dissociation of adsorbed CH2CHCH(CH2)O into adsorbed CH2CCH(CH2)O and H on Rh(100) by rev-vdW-DF2 (remark: not checked against measurements) → ΔE_rxn (species adsorbed separately) 0.19 eV
MgO (Fm-3m), S on O's site, charge +1, spin 1/2, about D2h symmetry, nucleus: O with 6 Mg at 2.08 to 2.11 Å, 5.93 Å from the atom with the most spin, mean of 2 alike by hybrid DFT (HSE06) → ¹⁷O principal hyperfine coupling constant (smallest in magnitude) 0.94 MHz, oxygen-17 hyperfine interaction tensor eigenvalue with the middle absolute value 1.02 MHz, principal component of A(¹⁷O) with the largest absolute value -4.21 MHz, A_iso^core(¹⁷O) 1.43 MHz
gas-phase dissociative electron attachment e⁻ + Nb(O)HEt2 → Nb(O)HEt⁻ (rearranged) + C2H5 by B2GP-PLYP-D3(BJ)//ωB97X-D3(BJ) (remark: not checked against measurements) → reaction threshold energy from thermochemistry at 0 K 1.95 eV
bare (10-10) face of AlN, Si atom (bonded to N and 3 C; one of 2 alike) of intact adsorbed SiMe3(NHSiMe3), coverage = 0.59/nm2 by PBEsol ΔSCF on r²SCAN+rVV10 geometries (remark: not checked against measurements; at best metastable, as a reacted form is lower) → Si 2p3/2 core-level binding energy shift relative to Si bonded to N and 3 C in SiMe3(NHSiMe3) vapor 0.67 eV
TiO2 in the anatase structure with 1 Ti vacancy accompanying 4 Ti-site P per 12 formula units, lowest-energy config. found, stress σ = 0, s.g. P1, ideal anatase axes a ≤ b by DFT-PBEsol (remark: not checked against measurements; the anatase cell is partly reconstructed) → unit-cell edge length a 3.527 angstrom, unit-cell edge length b 3.782 angstrom, unit cell parameter c 10.378 angstrom, volume per f.u. 34.53 Å^3, largest deviation of α, β or γ from 90° 2.9 °
monoclinic HfO2 (P21/c), Zr_Hf-La_Hf, charge 0, spin 1/2, about C1 symmetry, nucleus: La with 7 O at 2.24 to 2.44 Å, part of the defect, 2.36 Å from the atom with the most spin by DD-PBE0 on HSE06 geometries (remark: the isotropic part lacks core polarization) → isotropic HFCC for lanthanum-139 127 MHz, anisotropic HF constant b of ¹³⁹La (defined by A∥ = a + 2b) 41.1 MHz
initially bare Si0.5Ge0.5(100), with buckled dimers (p(2×2)), after adsorbing 13.1 O per nm², reaction O(g) → O(surface), 1.23 nm² cell by r²SCAN+rVV10 (remark: this method missed its lab check on metals; a rebuilt layer, which a real surface needn't reach; one random arrangement of the alloy) → coverage-averaged reaction energy, 0 → this coverage -7.04 eV
TiB2 (P6/mmm), vanadium incorporated on the Ti sublattice by DFT (r2SCAN) (remark: not checked against measurements; may not be converged with the cell's size) → defect formation energy of dissolved V, chemical potentials fixed by bulk V and bulk Ti 1.10 eV
amorphous phase of In-Ga-Zn-O with 3:2:1 cation stoichiometry, nearest metal to an H on metal at an O vacancy holding one H (charge -1; with two electrons trapped on metals) by LAK ΔSCF on r²SCAN geometries (remark: not checked against measurements; a learned potential made the glass; without the cell's charged background, about 0.2 eV higher per unit of positive charge; most sites may ionize in a larger cell; some sites include a lasting rearrangement of the glass; most sites are probably less stable than at charge +1) → shift in Zn 2p core-electron binding energy (ΔCEBE) from the Zn average of the film without defects, maximum of 4 zinc sites 0.43 eV
the reaction Ru(cod)(CO)3* → Ru(cyclo[CCH2CH2CHCHCH2CH2CH])(CO)3* + H* on Ru(0001) precovered with 1.3 cod per nm², 1.59 nm² cell, cod: 1,5-cyclooctadiene by harmonic transition-state theory on rev-vdW-DF2 (remark: this method missed its lab check on clean surfaces' barriers; only an estimate, as no saddle converged; may be too fast, as any rise to the separated fragments isn't counted) → log10 of the reactive sticking coefficient at 300 °C, neglecting site blocking by the layer 0.0
ZrN (Fm-3m), in biaxial tension in (110), equal strains in the plane, free along its normal by DFT (r2SCAN) (remark: past the first instability in r2SCAN) → change in volume when biaxially strained by 10% 14.8 %, change in volume when biaxially strained by 12% 18.1 %, change in volume when biaxially strained by 14% 21.6 %, change in volume when biaxially strained by 16% 25.0 %, change in volume when biaxially strained by 18% 28.6 %, change in volume when biaxially strained by 20% 32.2 %
α-cristobalite SiO2(101) slab bearing 4.9 single silanols (≡Si-OH) per square nanometer of surface, those unreacted O-H bonds that were held in place (4 per cell) around the step O-HfCl3* + iPrOH → O-HfCl2(OiPr)* + HCl (earlier: HfCl4 binds at O-H and loses Cl as HCl), supercell cross-section 1.6 nm² by finite-field PBEsol (remark: not checked against measurements; another conformer than in r2SCAN+rVV10; each bond is taken as a local mode) → total IR intensity of their stretching modes before the reaction step (electric field normal to the surface) 161 km/mol
Ga replacing As near the interface of Al2O3 on As-terminated GaAs(001), 1.5 Å into the GaAs from interface 2, the lower As-terminated (001) face of GaAs against Al2O3, at a site bonded to 1 Al + 1 As + 2 Ga by DFT (r2SCAN) (remark: one site in one model; includes a wider rearrangement of the stack; the same calculation in HSE06 missed its lab check) → 0/-1 CTL relative to the GaAs VBM 0.36 eV
oxidation of the Ge–Si bond in the SiGe cluster model GeH2(SiH3)-SiH3 by Br2 in aqueous solution, 3 additional explicit water molecules, 1 M etchant, single-step oxidation by r²SCAN-D4/SMD//B3LYP-D4 (remark: this method missed its lab check) → ΔG of the reactant complex vs. separated reactants (25 °C) 27.4 kJ mol⁻¹, relative free energy of the TS (Ge-Si and Br-Br cleavage with Ge-Br and Si-Br formation, separated reactants = 0, 25 °C) 69.4 kJ mol⁻¹, Gibbs energy ΔG of the post-reactive complex relative to the reactants at infinite separation (25 °C) -245.4 kJ mol⁻¹
the reaction cyclo[C(CHCH2)CHCHCHCH]* → cyclo[C(CHCH)CHCHCHCH]* + H* on Al-terminated Ni2Al3(10-11) by optB88-vdW//rev-vdW-DF2 (remark: not checked against measurements) → ΔE_rxn (species adsorbed separately) 0.30 eV
otherwise bare GaN (10-10) face strained −1.5% parallel to the surface, reaction CH3* + H* → CH4(g) (recombinative desorption) at two bonded surface atoms (Ga-CH3 and N-H), periodic surface cell, 1.28 nm² by RPBE//r²SCAN+rVV10 (remark: not checked against measurements) → reaction energy with products at infinite separation 1.13 eV, ΔEr to the adsorbed product state, prior to desorption 1.25 eV, energy required to desorb the gaseous product -0.12 eV
adsorbed N2 on Mo(110) with preadsorbed (CH3)3CN at 2.9 per nm², cell cross-section 1.75 nm^2 by rev-vdW-DF2 (remark: this method missed its lab check on clean surfaces) → surface binding energy of the adsorbate, Eb (negative if bound) -1.49 eV
reaction WH2Cp2* → WHCp2* + H* on W(110) by harmonic transition-state theory on optB88-vdW//rev-vdW-DF2 (remark: the same calculation in rev-vdW-DF2 missed its lab check on barriers; an adsorbate's ring lies on the surface, and has nearly left its metal; it probably has a faster way to split) → log10 kf(200 °C) in s⁻¹ 11.0, log10 kf(300 °C) in s⁻¹ 11.5, log10 kf(400 °C) in s⁻¹ 11.8, lg(k_rev/s⁻¹) at 300 °C, site-normalised, unit coverages 9.8
clean wurtzite ZnO(10-10), Hf atom (bonded to 4 Cl, and to 2 O of the surface) of intact adsorbed HfCl4, coverage = 0.75/nm2 by r²SCAN ΔSCF on r²SCAN+rVV10 geometries (remark: not checked against measurements; less sure, as electrons probably drifted into a level that the hole pulls down; less sure for a transition metal in a compound) → EB(Hf 4f7/2) − EB(Hf 4f7/2 of Hf bonded to 4 Cl in gas-phase HfCl4) -1.57 eV, screening contribution to the Hf 4f7/2 binding energy shift with respect to Hf bound to 4 Cl atoms in gaseous HfCl4 -1.45 eV
La substituting for Hf paired with an O vacancy at the 180° domain wall on (110) in polar orthorhombic (Pca2₁) Hf0.5Zr0.5O2, tetragonal pattern reversed, polar layers in register, cations ordered in planes alternating along c, charge +1, defect at (0, 0, 0) and (0.25, -0.25, -0.25) of the non-polar parent cell, 3-fold O site, one defect per 74 Å² of wall, wall moving with O crossing the cation plane by HSE06 on r²SCAN+rVV10 geometries (remark: not checked against measurements; depends on the cell's width) → total barrier to moving the same area of domain wall with no defect present 0.283 eV
Ru(cyclo[CH2CHCHCHCHCH]) adsorbed on Al/Ru-terminated RuAl(110) by optB88-vdW//rev-vdW-DF2 (remark: the same calculation in rev-vdW-DF2 missed its lab check; an adsorbate's ring lies on the surface, and has nearly left its metal) → formation energy (reference species: Ru(s), CH4(g), H2(g)) 5.80 eV
reaction RuCl4* + Si* → RuCl3* + SiCl* on Ru/Si-terminated CsCl-type RuSi(110) precovered with 14.4 Si per nm², cell cross-section 0.97 nm^2 by harmonic transition-state theory on optB88-vdW//rev-vdW-DF2 (remark: the same calculation in rev-vdW-DF2 missed its lab check on clean surfaces' barriers; the surface itself rearranges; the layer rearranges into a higher form than its reference, and a lower one may exist; an adsorbed state may be short-lived; only an estimate, as no saddle converged) → lg(k_rev/s⁻¹) at 300 °C, site-normalised, unit coverages -27.7
N_O defect near the interface between amorphous HfO2 and the amorphous InGa3Zn2O8 beneath it, in the amorphous InGa3Zn2O8, 2.3 Å away from interface 1 by hybrid DFT (HSE06) (remark: one site in one model; a metastable level; the glass itself may hold the carrier; includes a wider rearrangement of the stack; this method missed its lab check) → +3/+2 CTL referenced to the VBM of amorphous InGa3Zn2O8 2.48 eV, +2/+1 CTL referenced to the VBM of amorphous InGa3Zn2O8 2.07 eV
a-InGaZnO4 at a low density of 4.75 g/cm³, O atom (neighbours Zn at 1.91 Å (which has 3 O), In at 2.10 Å (5 O), In at 2.10 Å (4 O); 2.87 Å from the defect) at an O vacancy (charge 0; the missing O was bonded to 2 In, 1 Ga and 1 Zn; nearest metals Zn at 1.8 Å, Ga at 1.9 Å, In at 2.6 Å, In at 2.6 Å and Ga at 3.3 Å), broadened by 1 eV, energy scale aligned to the experimental peak of ZnO by r²SCAN with half a core hole (remark: such values missed their lab check; a learned potential made the glass) → onset energy of the oxygen K-edge NEXAFS spectrum at the 0.25 Mb level 531.13 eV, absorption-weighted mean photon energy ⟨E⟩ at the O K edge from 528 to 548 eV 538.43 eV, O K-edge XAS peak position (1st of 4 peaks) 532.9 eV, O K-edge absorption peak energy (2nd of 4 peaks) 536.4 eV, O K-edge XANES peak position (peak 3 of 4) 539.3 eV, position of the 4th of 4 absorption peaks at the O K edge 544.5 eV
BN (F-43m), La on B's site, charge +2 by PBEsol (partly with r²SCAN force constants) + T-matrix (remark: not checked against measurements; the defect's scattering is probably a little low; a charged defect's resonance can depend on the cell's size; from a small supercell, whose images affect the defect strongly) → minimum resonant phonon-scattering frequency, sharp or broad, from the phase shifts δ(ω) 4.7 THz
amorphous In-Ga-O with In:Ga = 1:2, Ga atom (bonded to 4 O; to 5 O without the defect; 2.29 Å from the defect) at an O vacancy (charge 0; the missing O was bonded to 1 In and 3 Ga; nearest metals Ga at 1.6 Å, Ga at 1.7 Å, Ga at 2.3 Å, In at 2.7 Å and Ga at 3.2 Å) by DFT (r2SCAN) (remark: such values missed their lab check; a learned potential made the glass) → nuclear quadrupole coupling constant C_Q of ⁷¹Ga 31.1 MHz, asymmetry parameter of the nuclear quadrupole interaction 0.59
reaction Cu(P(CH3)3)(Cp)* → Cu(cyclo[CCHCHCHCH])(P(CH3)3)* + H* on Al-terminated θ-CuAl2(001) precovered with 16.4 H per nm², cell cross-section 1.83 nm^2 by harmonic transition-state theory on RPBE//rev-vdW-DF2 (remark: the surface itself rearranges; the layer rearranges into a higher form than its reference, and a lower one may exist; may include a further rebuilding of the surface; may be too fast, as any rise to the separated fragments isn't counted) → log10 of the reactive sticking coefficient at 300 °C, neglecting site blocking by the layer -26.1
an O vacancy with added NH near the interface of monoclinic HfO2(001) on amorphous SiO2, 2.0 Å into the amorphous SiO2 from interface 1 by hybrid DFT (HSE06) (remark: one site in one model; this method missed its lab check) → isotropic hyperfine coupling constant A_iso of the 14N nucleus with the most spin density, charge state +1 30.1 MHz
reaction of H3O⁺(aq) with the SiO2 model cluster Si(OH)F2-OSiH3 that hydrolyzes the Si–O bond, 1 explicit waters beyond the reactants, c(etchant) = 1 mol/L, associative by DLPNO-CCSD(T)/CBS//B3LYP-D4 plus ωB97M-V/SMD solvation (remark: this method missed its lab check; the change with temperature is unreliable; with so few waters the barrier may be far off) → log10 k (Eyring, per bond, k in s⁻¹, 80 °C, 1 M etchant) -4.1, log10 k (Eyring, per bond, k in s⁻¹, 160 °C, 1 M etchant) -2.5
N on O's site near the interface of amorphous Al2O3 on amorphous InGaZnO4, 6.6 Å into the amorphous InGaZnO4 from interface 2, at a site bonded to 2 Ga + 1 In + 1 Zn, Fermi level at the VBM of amorphous InGaZnO4, against N2 molecules and O2 molecules by hybrid DFT (HSE06) (remark: one site in one model; includes a wider rearrangement of the stack; not checked against measurements) → formation energy (q = -1) 5.84 eV
Ta_Sc at the Σ5 (310)[001] STGB in L1₂ Al3Sc, 1.06 nm² per solute atom by RPBE (remark: not checked against measurements) → lowest segregation energy, referenced to a substitutional site in bulk Al3Sc (negative values favour segregation) -0.44 eV
α-Al2O3(0001) (hydroxylated, bridging OH: 15.3 nm⁻²), band of the Hf-O stretch of O bonded to two Al and Hf (mixed with the Al-O stretch of O bonded to two Al and Hf; one mode per cell) at the reacting site before the step O-H* + O-HfCl3* → (O)2HfCl2* + HCl (earlier: HfCl4 binds at O-H and loses Cl as HCl), supercell cross-section 1.4 nm² by r²SCAN+rVV10 (remark: not checked against measurements) → IR intensity per cell with the field normal to the surface 95 km/mol